Calculations on rhombohedral Lu₆MoO₁₂ (R3̄) (partner: sapphire(0001), face: (0 0 1)) with a learned potential, on a structure that it relaxed and DFT didn't yield a work of adhesion Wad with α-Al₂O₃(0001) from a machine-learning potential (structure relaxed with that potential, not DFT) of 1.33 J/m², a W_adh/(2γ_film) on α-Al₂O₃(0001) from an ML potential at its own relaxed geometry without DFT relaxation of 0.67 and an interfacial energy with sapphire(0001) (MLIP, on the MLIP-relaxed structure, no DFT relaxation) of 1.63 J/m².